DFT results

According to RPBE ΔSCF on r2SCAN+rVV10 geometries, a surface Mo atom (bonded to H and 10 Mo, and to F of the adsorbate; level with the adsorbate-free surface's top heavy atom) beside reacted HF (split into F (on Mo) and H (on Mo)) on pristine molybdenum (110) substrate (coverage 0.89 per nm²) (remark: its lab check passed, but had no case like this; other products may be lower) has a Mo 3d5/2 BE (vs. E_F, one-point calibration to experiment) of 227.91 eV and a Mo 3d5/2 core-level shift with respect to the substrate line of 0.01 eV. According to PBEsol ΔSCF on r2SCAN geometries, a Mo atom (bonded to 1 O at 2.14 Å, 8 Mo at 2.64 to 3.17 Å and 1 Nb at 3.13 Å; bonded to the added Nb; in the electrode's outer plane) at Nb on Al's site (2.1 Å into the amorphous Al2O3 from the electrode's outer plane) in a stack of Mo(110)/a-Al2O3/Mo(110) stack with 6.2 extra O atoms per nm² (remark: atoms' shifts narrowly missed their lab check; one small model of the interface; the stack has a lower, rebuilt form) has a Mo 3d5/2 BE (vs. E_F, calibrated to one measured line) of 228.11 eV, a Mo 3d core-level shift (CLS) referenced to the mean binding energy within the electrode in the absence of the defect of -0.02 eV, an initial-state contribution to the Mo 3d core-level shift relative to the mean line position inside the electrode without the defect of 0.12 eV and a final-state contribution to the Mo 3d core-level shift relative to the mean line inside the electrode without the defect of -0.14 eV. At the r2SCAN ΔSCF on r2SCAN+rVV10 geometries level, a Mo atom (bonded to 6 F, and to N of the surface) of intact adsorbed MoF6 on bare (100) face of TiN (coverage 0.86 per nm²) (remark: its lab check passed, but had no case like this; its calibration, in a metal, may not carry over; less sure for a transition metal in a compound) shows a Mo 3d5/2 BE (vs. E_F, one-point calibration to experiment) of 230.12 eV. At the RPBE ΔSCF on r2SCAN+rVV10 geometries level, a Mo atom (in Cl4Mo; bonded to 4 Cl, and to 3 Rh of the surface) of the adsorbed product of the step MoCl5 → MoCl4* + Cl* on pristine rhodium (111) substrate (coverage 1.01 per nm²) (remark: its lab check passed, but had no case like this; its calibration, in a metal, may not carry over; the product may have lower forms; about the mean of a spin-split line; less sure for a transition metal in a compound) shows a Mo 3d5/2 BE (vs. E_F, one-point calibration to experiment) of 228.39 eV.